compound, system, method, remark, q_Bader(attacked Al) [e], partial charge (Bader) on the leaving O [e], Bader charge of the sulfur from the molecule [e], Bader charge on the transferred H atom [e]
amorphous LaAlO3, "reaction Al-O + H2S → Al-SH + H-O of one molecule with one Al-O bond, at one 1.78 Å bond picked as typical, with the attacked Al bonded to 4 O, and the leaving O to 2 Al and 2 La at angles of 95°, 100° and 135° to the bond, in the product", r²SCAN+rVV10, a learned potential made the glass; other bonds change too; the molecule falls apart with no barrier, 2.48, -1.46, -0.75, 0.61